{"formula": "hydroxylated monoclinic HfO2(001) surface (7.6 bridging OH/nm²)", "case": "surface Hf atom (bonded to 6 O, and to Cl of the adsorbate; 1.1 Å below the adsorbate-free surface's top heavy atom) beside intact adsorbed AlCl3, coverage 0.95 per nm²", "xc": "r2SCAN ΔSCF on r2SCAN+rVV10 geometries", "remark": "its lab check passed, but had no case like this; its calibration, in a metal, may not carry over; at best metastable, as a reacted form is lower; less sure for a transition metal in a compound", "Hf 4f7/2 BE (vs. E_vac of the adsorbate-free surface, one-point calibration to experiment) [eV]": 21.82}